First-principles data

| compound | case | method | Bader partial charge of the reacting gallium atom at the transition state [e] | Bader partial charge of the reacting oxygen atom at the transition state [e] | Bader partial charge of the reacting nitrogen atom at the transition state [e] | Bader partial charge of the reacting hydrogen atom at the transition state [e] |
|---|---|---|---|---|---|---|
| (010)-oriented β-Ga<sub>2</sub>O<sub>3</sub> with a hydroxylated surface, 5.8 terminal and 5.8 bridge-bonded OH per nm² | reaction OH* + NH3 → NH2* + H2O (surface group's replacement), in-plane supercell area 1.37 nm² | r2SCAN+rVV10 | 1.98 | -1.26 | -1.27 | 0.60 |